rocksalt CTa by SevenNet-0 (machine-learned potential) -> Voigt–Reuss–Hill shear modulus 128.3 GPa, VRH-averaged elastic modulus E 339.3 GPa, second-order elastic constant C11 619.2 GPa, second-order elastic constant C12 168.6 GPa, second-order elastic constant C44 86.35 GPa [measured: shear modulus 220 GPa (B1, 300 K), Young's modulus 560 GPa, C11 550 GPa (B1, single crystal, neutron data), C12 150 GPa (B1, single crystal, neutron data), C44 190 GPa (B1, single crystal, neutron data)]
ordered In0.375Al0.625N (space group Pm) by DFT (PBEsol) -> calculated bandgap energy 1.59 eV